Computed values

| Compound | Functional | Remark | Shortest adatom–Cu bond length at the saddle point of the hop with the lowest activation energy [Å] | Adatom z coordinate at the saddle point of the easiest hop, with the clean surface's topmost atom at z = 0 [Å] | Bader charge at the transition state of the lowest-barrier hop [e] | Unsigned Hirshfeld spin moment of the adatom in the transition state for the easiest hop [μB] |
|---|---|---|---|---|---|---|
| Ni/Cu(111) (single adatom, 1.5% biaxial compression) | r2SCAN+rVV10 | functionals disagree on its spin | 2.29 | 1.80 | 0.12 | 1.07 |